{"compound": "substitutional magnesium (Mg_Ga) near the interface in an amorphous HfO2-on-InGa3Zn2O8 stack, both layers amorphous", "system": "2.9 Å into the amorphous InGa3Zn2O8 from interface 1", "method": "TASK", "remark": "one site in one model; shallow levels aren't counted", "equilibrium charge state for EF = E_VBM of a-InGa3Zn2O8 [e]": 1, "charge state of lowest formation energy at the conduction band minimum of amorphous InGa3Zn2O8 [e]": -1}
{"compound": "Sn on Ga's site near the interface of amorphous Al2O3 on amorphous InGa3Zn2O8", "system": "0.7 Å into the amorphous InGa3Zn2O8 from interface 1", "method": "HISS", "remark": "one site in one model; shallow levels aren't counted; includes a wider rearrangement of the stack", "equilibrium charge state for EF = E_VBM of a-InGa3Zn2O8 [e]": 1, "charge state of lowest formation energy at the conduction band minimum of amorphous InGa3Zn2O8 [e]": -1}